GaN, doped with 10^16.5 cm⁻³ Mg, grown at 1000 °C with anion share 1 and 10^−1 bar of hydrogen, annealed at 1000 °C by our DFT code (r2SCAN) (remark: hydrogen from H2 or its compound with the anion, whichever gives it the lower chemical potential) → Fermi energy at 300 K 0.230 eV
lithium-doped ZnO with a dopant concentration of 10^19 cm⁻³, annealed at 800 °C after growth at 1300 °C, an anion share of 0.85 and a hydrogen partial pressure of 10^0 bar by VASP (PBEsol) (remark: hydrogen from H2 or its compound with the anion, whichever gives it the lower chemical potential) → Fermi energy at 300 K 0.131 eV, acceptor ionization energy 0.234 eV, log₁₀ of the charge carried by compensating defects in e per cm³ 14.65, log10 of the solubility limit in cm⁻³ 21.44, dopant supersaturation -1.10 eV
GeO₂ grown in a hydrogen ambient (10^0 bar, 1100 °C, anion share 1) with Al at a doping level of 10^18 cm⁻³ by our DFT code (r2SCAN) (remark: hydrogen from H2 or its compound with the anion, whichever gives it the lower chemical potential) → Fermi energy at 300 K 0.118 eV, log₁₀ of the charge carried by compensating defects in e per cm³ 13.78, log10 of the solubility limit in cm⁻³ 20.61, dopant supersaturation -1.46 eV